Calculated properties

Ba2La4As3N2 (space group I4/mmm), (101) surface, 14.3 Å film
functional: HSE
work function: 1.64 eV

Y3Cu2In3 (space group P-62m), (10-10) surface, 12.9 Å film
functional: HSE
work function: 3.40 eV

IrNiSe4 (space group C2/m), sheet, 1 layer
functional: r2SCAN+D3(BJ)
work function: 5.41 eV

tetragonal AgIn$_5$Mg$_4$(110) (space group P4/mmm), slab thickness = 4.5 Å
functional: r2SCAN+SOC
work function: 3.98 eV

rhombohedral C$_3$Nb$_2$Zr$_2$(11-20) (space group R-3m), slab thickness = 4.8 Å
functional: GGA-PBEsol
work function: 3.50 eV

monoclinic Hf$_3$Se$_{10}$Ta$_2$ (space group C2/m), 2D form, 2-layer slab
functional: r2SCAN+D3(BJ)
work function: 5.27 eV

rhombohedral Co$_3$PtRh(11-20) (space group R3m), slab thickness = 5.2 Å
functional: GGA-PBEsol
work function: 4.78 eV

tetragonal CrRaS$_2$(100) (space group P4/nmm), slab thickness = 9.2 Å
functional: r²SCAN
work function: 3.15 eV

tetragonal Ca$_4$Mg(110) (space group P-42$_1$c), slab thickness = 14.9 Å
functional: GGA-PBEsol
work function: 2.86 eV

rhombohedral Ag$_2$Cu$_2$In(10-11) (space group R-3m), slab thickness = 10.0 Å
functional: SG4
work function: 3.94 eV

GaAl2BN4 (space group I-4), (100) surface, 6.3 Å film
functional: r2SCAN+D3(BJ)-ATM
remark: doubtful: a missing or small moment may come from starting with too little spin, or none
work function: 5.99 eV

tetragonal Rh$_5$SiZn$_4$(110) (space group P4/mmm), slab thickness = 8.3 Å
functional: r2SCAN+SOC
work function: 4.79 eV

Pt2Cu (space group Cmcm), (001) surface, 9.7 Å film
functional: GGA-PBEsol
work function: 5.50 eV

TiTaWAl, (110) film, about 12 Å thick, with Cu for the outermost Al
functional: WC
work function: 4.22 eV

trigonal AlO$_3$Sn(11-20) (space group P-31m), slab thickness = 7.5 Å
functional: GGA-PBEsol
remark: doubtful: a missing or small moment may come from starting with too little spin, or none
work function: 3.89 eV

cubic CuHfRhZn(110) (space group F-43m), slab thickness = 4.4 Å
functional: r2SCAN+SOC
work function: 4.02 eV